Simulation summary

formula	space group	case	method	V/N [A^3/atom]
stannic sulfide (SnS2)	#227	-	DFT (LDA)	22.4
intermetallic Ba2SrZn	#99	-	DFT-r2SCAN	46.6
epsilon-indium(II) selenide	#187	-	r²SCAN+D3(BJ)	29.6
FeGe2	I4/mcm	+0.8% biaxial strain in the (110) plane	HSEsol	14.6